First-principles data

Within transition-state theory on HSE06-D3(BJ)//r2SCAN+rVV10, the reaction O-H* + SiHCl3 → O-SiHCl2* + HCl on methylated amorphous SiO₂ with 2.8 × 10¹⁴ Si-CH₃/cm² and 1.4 × 10¹⁴ OH/cm² (SiOCH model) (A = 1.45 nm², P = 10 Pa) (remark: r2SCAN+rVV10 missed its lab check on sticking probabilities; a higher saddle may lie on the way; one patch of a glass that a learned potential made; the slab may have a lower form) is found to have a log10 of net reaction events per site per second at 150 °C, disregarding competing reactions of -5.0, a log10 of net reaction events per site per second at 250 °C, disregarding competing reactions of -4.2, a log10 of net reaction events per site per second at 350 °C, disregarding competing reactions of -3.6 and a log10 of net reaction events per site per second at 450 °C, disregarding competing reactions of -3.2.

The reaction [C2H3O2]* + MoF6 → F* + [C2H3O2]MoF5 at a full inhibitor layer of acetic acid (bound by AcOH + NH2* → C2H3O2* + NH3; 4.3 per nm²), less one molecule per cell, on a-Si₃N₄ surface bearing 4.3 NH₂ groups and 4.3 NH groups per nm² (A = 1.16 nm², P = 10 Pa) was studied in transition-state theory on rev-vdW-DF2//r2SCAN+rVV10 (remark: not checked against measurements; a higher saddle may lie on the way; an unconfirmed saddle; its edge-sharing tetrahedra may be unusually reactive; one patch of a glass that a learned potential made; the by-product is still bonded; the slab has a lower form; with estimated vibrations), where its log10 of net reaction events per site per second at 250 °C, disregarding competing reactions equals -7.5, its log10 of net reaction events per site per second at 400 °C, disregarding competing reactions equals -5.9 and its log10 of net reaction events per site per second at 550 °C, disregarding competing reactions equals -4.8.

The reaction InMe3 → InMe2* + Me* (InMe3 = trimethylindium) on amorphous Al₂O₃ with 7.2 OH/nm² (A = 1.11 nm², P = 10 Pa) was studied in transition-state theory on ωB97M-V//r2SCAN+rVV10 (remark: r2SCAN+rVV10 missed its lab check on sticking probabilities; includes a surface proton's move; one patch of a glass that a learned potential made; the product can fall back, so it assumes a further step that takes 1 s; the slab has a lower form; with estimated vibrations), where its log10 of net reaction events per site per second at 150 °C, disregarding competing reactions equals 0.5, its log10 of net reaction events per site per second at 250 °C, disregarding competing reactions equals -1.8, its log10 of net reaction events per site per second at 350 °C, disregarding competing reactions equals -4.0 and its log10 of net reaction events per site per second at 450 °C, disregarding competing reactions equals -5.5.

The reaction Hf(NEtMe)4 → Hf(NEtMe)3* + NEtMe* (Hf(NEtMe)4 = tetrakis(ethylmethylamido)hafnium) at a full inhibitor layer of butanal (bound by butanal → C4H7O* + ½ H2; 4.0 per nm²) on pristine W(110) (A = 1.48 nm², P = 10 Pa) was studied in transition-state theory on rev-vdW-DF2//r2SCAN+rVV10 (remark: not checked against measurements; from a constrained structure, not a true saddle; the final products' energy is unknown; the inhibitors move aside, over an unknown barrier; with estimated vibrations), where its log10 of net reaction events per site per second at 150 °C, disregarding competing reactions equals -51.8, its log10 of net reaction events per site per second at 250 °C, disregarding competing reactions equals -43.3 and its log10 of net reaction events per site per second at 350 °C, disregarding competing reactions equals -37.4.

Within transition-state theory on optB88-vdW//r2SCAN+rVV10, the reaction [C6H5N]H* + Hf(NEtMe)4 → [C6H5N]Hf(NEtMe)3* + HNEtMe (Hf(NEtMe)4 = tetrakis(ethylmethylamido)hafnium) at a full inhibitor layer of aniline (bound by aniline + OH* → C6H6N* + H2O; 4.2 per nm²) on amorphous HfO₂ with 6.7 OH/nm² (A = 1.19 nm², P = 10 Pa) (remark: not checked against measurements; a higher saddle may lie on the way; an unconfirmed saddle; crowded by its periodic images; one patch of a glass that a learned potential made; with estimated vibrations) is found to have a log10 of net reaction events per site per second at 150 °C, disregarding competing reactions of -23.4, a log10 of net reaction events per site per second at 250 °C, disregarding competing reactions of -20.3 and a log10 of net reaction events per site per second at 350 °C, disregarding competing reactions of -18.1.

The reaction EtI → C2H4* + I* + H* (in which further bonds part too; EtI = iodoethane) on pristine Ru(0001) (A = 1.01 nm², P = 10 Pa) was studied in transition-state theory on r2SCAN+rVV10 (remark: this method missed its lab check on sticking probabilities; a lower path may exist; a structure isn't fully relaxed; its electronic state is in doubt; other bonds change too), where its log10 of net reaction events per site per second at 150 °C, disregarding competing reactions equals 4.3, its log10 of net reaction events per site per second at 250 °C, disregarding competing reactions equals 4.3, its log10 of net reaction events per site per second at 350 °C, disregarding competing reactions equals 4.2 and its log10 of net reaction events per site per second at 450 °C, disregarding competing reactions equals 4.2.

Within transition-state theory on r2SCAN+rVV10, the reaction Mo(cht)(CO)3 → C10H7MoO3* + H* (by C-H scission, on the surface's metal atoms; Mo(cht)(CO)3 = tricarbonyl(cycloheptatriene)molybdenum) at a full inhibitor layer of butanethiol (bound by BuSH → C4H9S* + ½ H2; 5.6 per nm²), less one molecule per cell, on clean TiN(100) (A = 1.78 nm², P = 10 Pa) (remark: not checked against measurements; from a constrained structure, not a true saddle; the final products' energy is unknown; the inhibitors move aside, over an unknown barrier; the reference layer relaxed to a lower form; with estimated vibrations) is found to have a log10 of net reaction events per site per second at 150 °C, disregarding competing reactions of -36.5, a log10 of net reaction events per site per second at 250 °C, disregarding competing reactions of -30.1 and a log10 of net reaction events per site per second at 350 °C, disregarding competing reactions of -25.8.